Calculated properties

Calculations on a sheet of GaSBr (space group #59) (1 layer) with LDA yield a ΔHf of -0.89 eV/atom.
With PBE+D3(BJ), we obtain for a sheet of niobium disulphide (space group #186) (2 layers) a mean NN distance of 2.468 Å, a thickness d from the bottommost to the topmost atom of 8.982 Å and a mean interlayer distance of 5.872 Å.
Calculations on the CaF2-type cobalt disilicide(111) surface (12.3 Å film) with LDA (remark: doubtful: it includes the strain energy of another functional's geometry) yield a surface energy σ of 1.78 J/m².
With AM05, we obtain for the (001) surface of HfZr3O8 (space group Immm) (6.9 Å film) (remark: doubtful: it includes the strain energy of another functional's geometry) a surface energy σ of 0.75 J/m².
With PBEsol, we obtain for Bi substituting for Se in MgCdSe2 (space group I-42d) (1 in 16) a theoretical electronic gap between occupied and empty levels of 0.000 eV.
With PBEsol, we obtain for a sheet of ordered GaSe0.75S0.25 (remark: doubtful: the cell and its end members may not have kept one structure) an enthalpy of mixing from the two-dimensional end members GaS and GaSe of the same structure type of 2.847 meV atom⁻¹.
Calculations on lutetium tantalate (space group #141) with PBEsol yield a ΔHf of -3.16 eV/atom.
Calculations on Ti2N2ClBr (space group Pmm2) with LDA yield a theoretical max. energy gap near EF of 0.492 eV and a theoretical electronic gap between occupied and empty levels of 0.492 eV.
With PBEsol, we obtain for a neutral N vacancy (V_N) in cubic indium(III) nitride (32-atom cell) a theoretical max. energy gap near EF of 0.946 eV and a theoretical electronic gap between occupied and empty levels of 0.000 eV. Experimentally, undoped InN (zincblende, F-43m) has a band gap of 0.61 eV (direct).
With rSCAN, we obtain for a neutral Ga-on-Al antisite in Sc2Ga2AlN5 (space group R-3m) (40-atom cell, from the pure elements) (remark: doubtful: it includes the strain energy of another functional's geometry) a ΔEf of 2.46 eV.
Calculations on the (111) surface of L12 Fe3Pt (space group Pm-3m) (6.4 Å film) with PBEsol yield a WF of 4.99 eV.
With r2SCAN, we obtain for Ti4CN3 (space group #166) a cell length a of 3.013 Å, a c-axis length of 29.56 Å, a ρ of 5.262 g/cm3, a mean NN distance of 2.123 Å and a min. internuclear distance of 2.120 Å.